First-principles data

1. CdPb<sub>3</sub>S<sub>2</sub>Se<sub>2</sub> (Pmm2), using the MgPb<sub>3</sub>S<sub>2</sub>Se<sub>2</sub> cell parameters: DFT-PBEsol calculated energy band gap 0.0 eV
2. TaTiSiC3 (P3m1): DFT (r2SCAN) minimum optical phonon frequency ω<sub>min</sub> at the Γ point (imaginary modes negative) 88.78 cm^-1
3. Pb<sub>5</sub>CdS<sub>5</sub>Se (P3m1), uniaxially strained by +1% along [0001]: hybrid DFT (HSE06) calculated energy band gap 1.0 eV
4. SrHfNb<sub>2</sub>O<sub>8</sub> (C2/m): DFT (r2SCAN) ΔH<sub>f</sub> -3.2 eV atom⁻¹
5. K<sub>2</sub>CdGeCl<sub>6</sub> (R3): AM05 calculated energy band gap 2.0 eV
6. Mg<sub>3</sub>ZnO<sub>4</sub> (Pm-3m): DFT (r2SCAN) calculated energy band gap 3.0 eV
7. Sc<sub>3</sub>Sb<sub>2</sub>Te (P-3m1): SG4 ΔH<sub>f</sub> -1.1 eV atom⁻¹
8. Mg<sub>4</sub>NiRh (Cmmm), -2% (010) biaxial strain: DFT-PBEsol (remark: without LO-TO splitting) top zone-centre optical mode 320 cm^-1
9. Cd<sub>4</sub>Hg<sub>2</sub>Se<sub>2</sub>TeS<sub>3</sub> (C2), under 6 GPa pressure: DFT (r2SCAN) (remark: without LO-TO splitting) top zone-centre optical mode 314 cm^-1
10. CdO (I4/m), +1.2% uniaxial strain along [100]: DD-r²SCANH calculated energy band gap 2.2 eV [lab value: CdO (Fm-3m): optical gap = 2.3 eV (undoped)]
11. FrRuF<sub>6</sub> (R-3): DFT (LDA) maximum spin magnetic moment on a single atom 2.026 Bohr magnetons
12. NbVO<sub>5</sub> (Ama2): DFT-PBEsol mass per unit volume 2.621 g/cm^3, mean nearest-neighbour (NN) spacing 1.702 Å, lattice parameter a 9.461 Å, unit-cell parameter b 7.729 Å, lattice constant c 7.757 Å, avg. NN distance (V) 1.699 Å
13. RuPb<sub>2</sub> (I4/mcm), under 3 GPa pressure: DFT (r2SCAN) minimum optical phonon frequency ω<sub>min</sub> at the Γ point (imaginary modes negative) 53.00 cm^-1
14. zincblende SiGe (F-43m), +0.5% (111) biaxial strain: HSEsol calculated smallest direct gap 2.386 eV
15. Cu<sub>3</sub>Ti (Fm-3m): r²SCAN-L electronic DOS in a window of about ±0.2 eV centered on the Fermi energy 0.782 states/eV per atom, average Fermi velocity 3.248 10⁵ m/s
16. TaNbCo<sub>2</sub>Ge<sub>2</sub> (P-4m2): DFT (r2SCAN) mean atomic volume 15 A^3/atom
17. Rb<sub>3</sub>WO<sub>3</sub>F<sub>3</sub> (R3), strained +3% in shear between [1-100] and [11-20]: hybrid DFT (HSE06) calculated energy band gap 6.2 eV
18. LiBaSeH (P4/nmm): r²SCAN+D4 mean atomic volume 23 A^3/atom
19. LiSnP (P3m1): rev-vdW-DF2 K<sub>0</sub> 29 GPa
20. WIrTiAl (F-43m), using the NbIrTiAl cell parameters: HISS total magnetic moment per atom 0.5 μB/atom
21. YScIn<sub>2</sub>N<sub>4</sub> (P4mm), +2% (001) biaxial strain: hybrid DFT (HSE06) strain along the (001) plane normal -1.568 %
22. MgCd<sub>4</sub>Se<sub>3</sub>S<sub>2</sub> (C2): evGW0@PBEsol calculated energy band gap 2.0 eV
23. Mg<sub>3</sub>V<sub>2</sub>O<sub>8</sub> (Cmce), -0.5% (001) biaxial strain: hybrid DFT (HSE06) calculated energy band gap 5.1 eV [lab value: unstrained Mg3V2O8 (Cmce): optical gap = 3.85 eV (fundamental absorption boundary, optical absorption)]
24. InGaAlAs<sub>3</sub> (P3m1): PET-MAD-S 1.6+D3(BJ) (machine-learned potential) elastic modulus C<sub>44</sub> 30.60 GPa, ν (Hill average) 0.270, Vickers hardness predicted by an empirical model 5.208 GPa, v<sub>L</sub> (polycrystal) 4.695 km s⁻¹, transverse wave speed c<sub>T</sub> in a polycrystalline solid 2.635 km s⁻¹, elastic-constant Debye temperature T<sub>D</sub> 301.4 K
25. ZrRhPdAu (Pmmm), uniaxially strained by +1.6% along [010]: DFT (r2SCAN) electronic DOS in a window of about ±0.2 eV centered on the Fermi energy 0.200 states/eV per atom, average Fermi velocity 3.775 10⁵ m/s, E<sub>strain</sub> 2.391 meV per atom, σ (uniaxial, tension positive) 2.921 GPa
26. Ca<sub>6</sub>HfO<sub>8</sub> (Fm-3m): MACE-MPA-0 (machine-learned potential) mean atomic volume 15 A^3/atom
27. HfTiAl<sub>2</sub> (P4/mmm): DFT (r2SCAN) lattice parameter a 4.096 Å, lattice constant c 4.139 Å, mass per unit volume 6.704 g/cm^3, mean nearest-neighbour (NN) spacing 2.896 Å, distance from titanium to the closest atom in its first coordination shell 2.896 Å, longest Ti bond length in the first coordination shell 2.911 Å
28. CsMgH<sub>2</sub>F (P4/mmm): DFT-PBEsol ε(0) 11
29. Al1 Bi7 Ga6 (R3m, No. 160): r²SCAN+D4 (remark: doubtful: it includes the strain energy of another functional's geometry) ΔH<sub>f</sub> 0.0 eV atom⁻¹
30. SrBaO<sub>4</sub> (C2/m): DFT-PBEsol electron effective mass m* 0.58 m_0
31. YRhH<sub>6</sub> (R-3m): DFT (LDA) calculated smallest direct gap 1.771 eV
32. Mn<sub>2</sub>NiPt<sub>9</sub> (P-3m1): DFT-PBEsol mean atomic volume 14 A^3/atom